DFT results

orthorhombic BaBr2 (Pnma), neutral Ba interstitial, 24-atom cell by r2SCAN → largest displacement of a host atom 1.359 Å
HfTaSi2 (R-3m), Si_i^0 center, supercell of 28 atoms by PBEsol → largest displacement of a host atom 0.936 Å
PbSb2O6-type strontium metaantimonate (P-31m), V_O^0 center, supercell of 27 atoms by PBE → largest displacement of a host atom 0.175 Å
ordered AlP0.75As0.25 (I-42m), O_i^0 center, biaxial ε_∥ = -0.5% on (001), 40 atoms/cell by PBEsol → largest displacement of a host atom 0.436 Å
ZrTi3O8 (Pm), neutral O interstitial, 24-atom cell by PBEsol → largest displacement of a host atom 1.098 Å
SrSnP (P4/nmm), V_P^0 center, supercell of 24 atoms by r2SCAN → largest displacement of a host atom 0.287 Å
Pb2Si3C5 (C2), neutral C vacancy (site 2 of 3), 30-atom cell by PBE → largest displacement of a host atom 0.275 Å
ordered Hf0.25Ti0.75N (R-3m), N_i^0 center, supercell of 32 atoms by r2SCAN → largest displacement of a host atom 0.662 Å
1T'-molybdenum(IV) telluride, He_i^0 center, supercell of 24 atoms by r2SCAN+D3(BJ) → largest displacement of a host atom 0.242 Å
Fe4Co (I4/m), O_i^0 center, supercell of 25 atoms by PBE → largest displacement of a host atom 0.359 Å
ordered Ge0.5Si2.5N4 (Pm), F_i^0 center, supercell of 28 atoms by PBE → largest displacement of a host atom 0.472 Å
ordered Mg0.25Cd0.25Zn0.5S (P3m1), F_i^0 center, biaxial ε_∥ = +1.5% on (0001), 32 atoms/cell by PBEsol → largest displacement of a host atom 0.267 Å